Simulation summary

Q: What does HISS give for defect complex V_O + 2 H near the heterointerface of an amorphous Al₂O₃ film on amorphous InGa₃Zn₂O₈ (in the amorphous InGa₃Zn₂O₈, 1.1 Å away from interface 1) (remark: one site in one model; one charge is only metastable; includes a wider rearrangement of the stack; the same calculation in HSE06 missed its lab check)?
A: The ε(+2/+1) − E_VBM, a-InGa₃Zn₂O₈ is 6.58 eV.

Task: estimate the hybrid DFT (HSE06) result for defect complex V_O + 2 F near the heterointerface of an amorphous HfO₂ film on amorphous InGa₃Zn₂O₈ (in the amorphous HfO₂, 1.0 Å away from interface 1) (remark: one site in one model; one charge is only metastable; the glass itself may hold the carrier; this method missed its lab check).
Answer: ε(+1/0) − E_VBM, a-InGa₃Zn₂O₈ 0.25 eV